Calculated properties

YSeCl [Pnma]; r²SCAN+D4; energy of formation: -2.4 eV per atom
orthorhombic Ti5ON4 [Immm, no. 71]; DFT-r2SCAN; energy of formation: -2.1 eV per atom
orthorhombic Bi2O2(TeO3) [Cmc21, no. 36]; r²SCAN+rVV10; energy of formation: -1.3 eV per atom
wurtzite HgS; DFT-HSE06; energy of formation: -0.2 eV per atom [observed: HgS (phase not stated): formation enthalpy -58.2 kJ/mol (298 K)]
orthorhombic BaAg2SiTe4 [I222, no. 23]; r²SCAN+rVV10; energy of formation: -0.6 eV per atom
tetragonal LiAl3 [I4/mmm, no. 139]; DFT-r2SCAN; energy of formation: -0.1 eV per atom
RbHClF [Cm]; DFT-PBEsol; energy of formation: -1.8 eV per atom
trigonal HfZnP2 [P3m1, no. 156]; DFT-r2SCAN; energy of formation: -0.8 eV per atom